Simulation summary

At the r2SCAN meta-GGA level, La₃GaO₆ (Cmc2₁) shows a computed band gap Eg of 4.43 eV.
At the the study of adsorption in HSE06+D4 (starting from r²SCAN's structures) level, Ti₄C₃N(011̄8) surface (R3̄m) shows an energy of adsorption of chlorine from D4-corrected HSE06 of -0.93 eV.
According to r2SCAN meta-GGA, ZrAu₂Cd(1 1 0) surface (Fm3̄m) has an E_surf of 1.31 J/m^2.
At the r²SCAN+rVV10 level, CaPbTeO₆ (P312) shows a formation energy of -1.69 eV/atom.